formula, space group, system, method, calculated band-gap energy [eV]
VTl2F4, I4/mmm, "-3% biaxial strain in the (110) plane, other dimensions held", PBEsol+DMFT, 2.70
Cu2HgSnSe2Te2, P1, "P1 configuration, 67% heteroatomic pairs", PBEsol, 0.00